DFT results

Formula & Symmetry & Case & Theory & Remark & Result & experiment \\
\hline
rhombohedral Ta$_2$NaKO$_6$ & R3 & - & MACE-MPA-0+D3(BJ) (machine-learned potential) & - & ΔH$_f$ -2.82 eV/atom & - \\
orthorhombic NiPtGe & Pmmn & (100) slab, 7.0 Å film & DFT-r2SCAN & - & E$_{vac}$ − E$_F$ 4.85 eV & - \\
trigonal InAlCO & P3m1 & (11$\bar{2}$0) slab, 8.7 Å film & DFT-PBEsol & - & mean distance to the closest neighbouring atom 1.914 angstrom; height difference between the highest and lowest nuclei in the film 7.710 angstrom; shortest interatomic distance 1.773 angstrom & - \\
Al4PAsSb2 & Cm & (010) surface, 10.4 Å film & DFT-PBEsol & - & EA 4.61 eV & - \\
hexagonal YbC$_6$ & P6$_3$/mmc & neutral N$_{i}$, 56-atom cell, C-rich & RPBE & doubtful: it includes the strain energy of another functional's geometry & defect formation enthalpy ΔH$_f$ 1.27 eV & - \\
tetragonal ZrTiCN & P4mm & vanadium substituting for Zr (next to 5 C and 1 N), 25% V & DFT-r2SCAN & - & electronic density of states near the Fermi level (within about 0.4 eV) 0.316 states/eV per atom & - \\
SnPtTe4 & Imma & (110) surface, 11.4 Å film & DFT-PBEsol & - & mean distance to the closest neighbouring atom 2.689 angstrom; height difference between the highest and lowest nuclei in the film 8.819 angstrom; shortest interatomic distance 2.626 angstrom & - \\
InGaSe2 & P63mc & sheet, 3 layers & PBE+D3(BJ) & doubtful & EA 4.36 eV & - \\
1T-HfSe2 & P-3m1 & - & MACE-MPA-0+D3(BJ) (machine-learned potential) & - & cell volume per atom 23.9 Å3/atom & - \\
CuPt-ordered Ga$_{0.5}$Al$_{0.5}$As & - & (11$\bar{2}$0) slab, 4.1 Å film & DFT-PBE & - & IP 5.44 eV & - \\
cubic ordered Al$_{0.75}$Ga$_{0.25}$As & P$\bar{4}$3m & - & DFT-PBE & - & optical anisotropy Δn (n$_e$ − n$_o$) 0.000 & - \\
cubic manganese hexafluorozirconate & - & In$_{Zr}$, 1 in 4 & DFT-r2SCAN & - & net magnetic moment of the simulation cell (spin only) 19 μ_B; max. atomic spin moment m$_s$ 4.591 μ_B & - \\
orthorhombic Ta$_2$C (ditantalum carbide) & Pbcn & (001) slab, 10.7 Å film & DFT-PBEsol & - & mean distance to the closest neighbouring atom 2.125 angstrom; height difference between the highest and lowest nuclei in the film 9.267 angstrom; shortest interatomic distance 2.072 angstrom & - \\
orthorhombic tridymite (silicon(IV) oxide) & C222$_1$ & - & PBEsol+D3(BJ) & doubtful: it includes the strain energy of another functional's geometry & ΔH$_f$ -2.70 eV/atom & SiO2 (low-temperature quartz, P3121): formation enthalpy -911.5 kJ/mol, or -3.149 eV/atom (298 K) \\
cubic perovskite strontium ferrate(IV) & Pm$\bar{3}$m & La$_{Sr}$, 14.3% La & DFT-PBE & - & electronic density of states near the Fermi level (within about 0.4 eV) 0.275 states/eV per atom; spin polarisation of the electronic states near the Fermi level -36.13 %; net magnetic moment of the simulation cell (spin only) 23.83 μ_B; max. atomic spin moment m$_s$ 2.830 μ_B & - \\
Sb4SeS5 & - & sheet & PBE+D3 & doubtful & IP 6.35 eV & - \\
tetragonal ordered Ga$_{0.2}$Al$_{0.8}$P & I$\bar{4}$ & - & DFT-PBEsol & doubtful & CBM effective mass 0.33 mₑ & - \\
monoclinic ordered Hf$_{0.5}$Ti$_{0.5}$Si & P2$_1$/m & - & DFT-PBEsol & - & electronic density of states near the Fermi level (within about 0.4 eV) 0.352 states/eV per atom & - \\
triclinic Zn$_2$Mg$_2$Br$_3$Cl$_5$ & P1 & - & PET-OMat-S+D3(BJ) (machine-learned potential) & - & cell volume per atom 23.4 Å3/atom & - \\
FeCoNi & P2/m & (001) surface, 6.1 Å film & DFT-PBE & - & calculated VBM–CBM gap 0.00 eV & - \\
rhombohedral InGaZnO$_4$ (indium gallium zinc oxide) & R3m & (11$\bar{2}$0) slab, 5.0 Å film & PBE0+D4 & doubtful: the cell's symmetry or starting geometry may have kept it from a lower structure & calculated VBM–CBM gap 3.31 eV & bulk InGaZnO4 (phase not stated): band gap 3.4 eV \\
trigonal ordered Mg$_{0.5}$Zn$_{0.5}$O & P3m1 & - & SevenNet-0+D3(BJ) (machine-learned potential) & - & cell volume per atom 12.0 Å3/atom & - \\
tetragonal ZrGeO$_4$ (zirconium orthogermanate) & I4$_1$/a & (001) slab, 10.5 Å film & DFT-r2SCAN & - & IP 7.90 eV & - \\
pyrite-type osmium diselenide & - & (001) slab, 11.9 Å film & DFT-PBEsol & - & EA 4.70 eV & - \\
tetragonal BiNiLu & I$\bar{4}$m2 & Pb$_{Bi}$, under -1% of biaxial strain in the (001) plane, 1 in 8 & DFT-PBEsol & - & length of lattice vector a 4.413 angstrom; unit-cell edge length c 6.360 angstrom; average distance from the dopant site to its 4 nearest neighbors 2.729 angstrom; change in average atomic volume 0.204 % & - \\
trigonal AlGaInAs$_3$ & P3m1 & (11$\bar{2}$0) slab, 6.2 Å film & HSE06@PBE & - & IP 5.46 eV & - \\
orthorhombic ordered Zr$_{0.5}$Ti$_{0.5}$Si & Pmn2$_1$ & (100) slab, 5.6 Å film & DFT (LDA) & - & γ$_{surf}$ 2.20 J/m² & - \\
hexagonal nickel monoselenide & - & neutral V$_{Se}$, 32-atom cell & DFT-r2SCAN & - & average outward movement of the atoms coordinating the defect site 0.159 angstrom; max. displacement of host atoms 0.171 angstrom & - \\
In3As2Sb & P1 & neutral In vacancy (site 1 of 6), 24-atom cell, from the pure elements & DFT-r2SCAN & - & defect formation enthalpy ΔH$_f$ 2.73 eV & - \\
orthorhombic TiC$_2$O$_6$ & C222 & - & DFT-PBE & - & ΔH$_f$ -1.44 eV/atom & - \\
monoclinic AlGaS$_3$ & C2/m & (001) slab, 20.6 Å film & HSE06@PBE & - & calculated min. direct gap 2.470 eV & - \\
Al3P2As & Cm & - & DFT-PBE & - & average distance from Al to its 4 nearest neighbors 2.419 angstrom & - \\